Computed values

Q: What does LDA give for Ge incorporated on the Si sublattice (site 1 of 2) in tetragonal MoSi7C8 (space group I-4m2) (on 1 of 14 sublattice sites) (remark: doubtful: it includes the strain energy of another functional's geometry)?
A: The energy of substitution is 1.24 eV.

Task: estimate the optB88-vdW result for B incorporated on the C sublattice in orthorhombic CN (space group Pnnm) (on 1 of 16 sublattice sites) (remark: doubtful: it includes the strain energy of another functional's geometry).
Answer: energy of substitution -2.05 eV

Q: What does TM give for Te incorporated on the Sb sublattice (site 1 of 2) in tetragonal CsRbCd2Sb2 (space group P4mm) (on 1 of 8 sublattice sites) (remark: doubtful: it includes the strain energy of another functional's geometry)?
A: The energy of substitution is -0.62 eV.

Q: What does HSE06 give for Sr substituting for K (site 1 of 2) in K4Ta3NbO12 (space group R-3m) (1 in 8)?
A: The energy of substitution is -1.99 eV.

Q: What does PBEsol give for Au incorporated on the Co sublattice in hexagonal Zr5CoPb3 (space group P6_3/mcm) (on 1 of 4 sublattice sites)?
A: The energy of substitution is -0.32 eV.

Task: estimate the PBEsol result for K incorporated on the Rb sublattice in tetragonal Cs4RbCuO2Se (space group P4/mmm) (on 1 of 4 sublattice sites).
Answer: energy of substitution 0.00 eV

Q: What does r2SCAN give for Co incorporated on the Ni sublattice in rhombohedral LaNi2Ga (space group R-3m) (on 1 of 16 sublattice sites)?
A: The energy of substitution is 0.66 eV.

Task: estimate the PET-OMat-S (machine-learned potential) result for Ag incorporated on the Au sublattice in monoclinic Pt3Au (space group C2/m) (on 1 of 9 sublattice sites).
Answer: energy of substitution -0.17 eV

Task: estimate the PET-OMat-S (machine-learned potential) result for Ga incorporated on the Pt sublattice in tetragonal Ru3Pt2 (space group I4/mmm) (on 1 of 10 sublattice sites).
Answer: energy of substitution -0.46 eV

Task: estimate the r2SCAN+SOC result for Sb incorporated on the Bi sublattice in tetragonal Pd5ZnBi (space group P4/mmm) (on 1 of 4 sublattice sites).
Answer: energy of substitution -0.80 eV

Q: What does r2SCAN+rVV10 give for Mn incorporated on the Fe sublattice in tetragonal FePd6In (space group P4/mmm) (on 1 of 4 sublattice sites) (remark: doubtful: it includes the strain energy of another functional's geometry)?
A: The energy of substitution is -0.89 eV.

Task: estimate the BEEF-vdW result for S incorporated on the Te sublattice (site 6 of 7) in trigonal Mo3VSeTe7 (space group P3m1) (on 1 of 21 sublattice sites).
Answer: energy of substitution -1.01 eV